Computed values

Compound & Space group & Case & Theory & Maximum p-type power factor at 600 K (τ = 10 fs) [μW/(cm K²)] & Best-axis power factor S²σ at optimal hole doping at 600 K for a relaxation time of 10 fs [μW/(cm K²)] & p-type power factor anisotropy at 600 K (best-axis peak over worst-axis value at the same doping) \\
\hline
cubic cadmium monosulfide & F$\bar{4}$3m & temperature: 600, bands: hse06, doping: 21 & Boltzmann transport at a constant relaxation time (r²SCAN's bands fitted to HSE06's, with spin-orbit coupling) & 46.5 & 46.5 & 1.0 \\